We ran r2SCAN on BaSrRh2In4 [Amm2] and found that its modulus of elasticity in shear is 25.6 GPa, its Young's modulus E is 65.9 GPa, its transverse contraction ratio is 0.29, its crystallographic density Dx is 7.36 g/cm^3, its B is 46.2 GPa and its universal anisotropy index (5G_V/GR + KV/KR − 6) is 1.6.

Measurements on Cs2ZrO3 (Cmcm) find a density of 5.2 g/cm³ (orthorhombic, theoretical (X-ray) density). When Cs2ZrO3 [Cmcm] is calculated with r2SCAN, the modulus of elasticity in shear is 20.0 GPa, the Young's modulus E is 52.5 GPa, the transverse contraction ratio is 0.31, the crystallographic density Dx is 5.15 g/cm^3, the B is 45.5 GPa and the universal anisotropy index (5G_V/GR + KV/KR − 6) is 1.7.